## In2Ga4SeS5 (Cm), sheet, 1 layer
PBE+D3(BJ) results
cleaving energy: 0.29 J/m^2

## TaVNb2O10 (Pm, #6)
vdW-DF2 results
remark: doubtful: it relaxed to a cell whose proportions differ from the given one's by over 8%
mean atomic volume: 16.7 Å3/atom

## HfMoC (P3m1)
PBEsol results
electronic DOS in a window of about ±0.2 eV centered on the Fermi energy: 0.678 states/eV per atom
mean magnitude of the group velocity on the Fermi surface: 2.131 10⁵ m/s

## Cs2Mg2Br3I3 (P-6m2, #187), neutral Mg vacancy (V_{Mg}), 30-atom supercell, referenced to the pure elements
MACE-MPA-0 (machine-learned potential) results
formation energy E_f: 4.12 eV

## ScGaO3(11-20) (R-3, #148), thickness t = 10.4 Å
PBE results
valence band maximum below the vacuum level: 6.56 eV

## Pd3Ru2PtSi3 (Amm2)
vdW-DF-C09 results
remark: doubtful: it includes the strain energy of another functional's geometry
heat of formation: -0.52 eV/atom

## dhcp Al(0001), thickness t = 16.2 Å
r²SCAN results
electronic DOS in a window of about ±0.2 eV centered on the Fermi energy: 0.442 states/eV per atom

## InAl2PAs2(100) (Imm2, #44), thickness t = 8.2 Å
rSCAN results
remark: doubtful: it includes the strain energy of another functional's geometry
surface formation energy: 0.77 J/m^2

## SnSb2Se2Te2 (Cm, #8)
HSE06 results
calculated band gap: 0.00 eV

## Al3B5N8 (Cm, #8), substitutional C impurity at the N site (C_{N}) (site 4 of 6), 1 out of 16
PBEsol results
substitutional energy: 4.31 eV

## Li2HfO3(100) (C2/m, #12), thickness t = 4.7 Å
HSE06@PBE results
calculated min. direct gap: 6.011 eV

## InS (P63/mmc, #194), 2D slab, number of layers: 1
LDA results
cleaving energy: 0.18 J/m^2

## PbSi5C6 (P3m1), neutral C vacancy (site 5 of 6), 36-atom cell
PBE results
calculated energy gap between occupied and unoccupied states: 0.000 eV

## HfTa4C5 (C2/m, #12)
PBEsol results
heat of formation: -0.77 eV/atom

## HfNbCN (P3m1), S substituting for N, 1 in 9
PBE results
remark: doubtful: it includes the strain energy of another functional's geometry
substitutional energy: 2.32 eV

## monoclinic AlNbO4(100), thickness t = 5.8 Å
HSE06 results
calculated min. direct gap: 5.366 eV

## B1 CsCl(110), thickness t = 9.7 Å
HSE06 results
calculated band gap: 5.43 eV
expt.: bulk CsCl (CsCl type, Pm-3m): band gap = 8.3 eV (mostly low-temperature values)

## L12 LaTl3(111) (Pm-3m, #221), thickness t = 8.3 Å
PBEsol results
surface formation energy: 0.74 J/m^2

## CsHSO4 (P21/c, #14)
PBEsol results
average bond length from S to its 4 closest atoms: 1.495 Å

## GaAl2AsSb2(100) (Imm2, #44), thickness t = 6.4 Å
PBEsol results
average nearest-neighbor distance ⟨dNN⟩: 2.524 Å
film thickness measured between the outermost atomic centers: 4.824 Å
minimum distance between any two atoms: 2.433 Å

## HfTiBr6Cl2 (P2, #3)
PBE+D3(BJ) results
calculated density: 4.333 g cm⁻³
average nearest-neighbor distance ⟨dNN⟩: 2.452 Å
a-axis lattice constant: 6.239 Å
lattice constant b: 7.707 Å
lattice constant c: 6.410 Å
conventional unit cell angle β: 105.0 deg

## TiCoPd3Si10 (Cm)
PBE results
a-axis lattice constant: 6.556 Å
lattice constant b: 3.785 Å
lattice constant c: 19.04 Å

## α-MoSi2(001), thickness t = 11.8 Å
WC results
E_vac − EF: 4.49 eV
expt.: MoSi2 (I4/mmm): work function = 4.73 eV

## Sn2S2SeTe (P3m1, #156), neutral Te vacancy (V_{Te}), 24-site supercell
PBE+D3 results
electronic DOS in a window of about ±0.4 eV centered on the Fermi energy: 0.309 states/eV per atom

## rhombohedral CrCl3 (R-3), sheet, 1 layer
r2SCAN+rVV10 results
valence band maximum below the vacuum level: 7.42 eV

## AgCuAl3 (P3m1, #156)
MACE-MPA-0 (machine-learned potential) results
arithmetic mean of the Voigt and Reuss shear moduli: 23.35 GPa
E_VRH: 63.98 GPa
elastic stiffness coefficient c11: 125.9 GPa
elastic stiffness coefficient c12: 74.41 GPa
elastic stiffness coefficient c13: 55.78 GPa
elastic stiffness coefficient c33: 119.0 GPa

## Cu2TlTe2 (I4/mmm, #139)
PBEsol results
electronic DOS in a window of about ±0.2 eV centered on the Fermi energy: 0.321 states/eV per atom

## tetragonal SiS2(110), thickness t = 11.4 Å
HSE06 results
calculated min. direct gap: 3.554 eV

## Ga4SbP3 (P-43m)
PBE results
calculated density: 4.464 g cm⁻³
average nearest-neighbor distance ⟨dNN⟩: 2.443 Å
a-axis lattice constant: 5.684 Å
average bond length from P to its 4 closest atoms: 2.423 Å
average bond length from Sb to its 4 closest atoms: 2.583 Å

## TaMoSe3Te (P3m1, #156), neutral Mo on the Se site (Mo_{Se}) (site 2 of 3), 24-atom supercell, referenced to the pure elements
r²SCAN results
remark: doubtful: it includes the strain energy of another functional's geometry
formation energy E_f: 3.64 eV

## Na4O12I3Br (R3, #146)
PBEsol results
mixing energy relative to NaO3Br and NaO3I in the P213 structure: 4.199 meV atom⁻¹

## Ti2WSi3Ge3 (C2)
PET-OMAD-S (machine-learned potential) results
bulk modulus B0: 151 GPa